Computed values

We ran HSE06 on a Ti–Sr defect pair (Ti_{Hf}–Sr_{Hf}) in HfO2 (No. 29) (remark: the host may rearrange around Sr_Hf–Ti_Hf(0)) and found that its binding energy (positive if they attract) (between neutral defects) is 0.73 eV.